crystal & case & theory & remark & stable charge with the Fermi level at the VBM of β-Ga2O3 [e] & stable charge with the Fermi level at the CBM of β-Ga2O3 [e] \\
\hline
interstitial hydrogen near the interface of amorphous SiO$_{2}$ on ($\bar{2}$01) β-Ga$_{2}$O$_{3}$ & 5.2 Å into the β-Ga2O3 from interface 1, bonded to 1 O at charge +1, bonded to 1 Ga at charge -1 & HISS & one site in one model; shallow levels aren't counted; its depth differs with its charge & 1 & -1 \\
W on Ga's site near the interface of amorphous Al2O3 on β-Ga2O3(-201) & β-Ga$_{2}$O$_{3}$, 2.3 Å from interface 1 & hybrid DFT (HSE06) & one site in one model; shallow levels aren't counted & 3 & 0.00 \\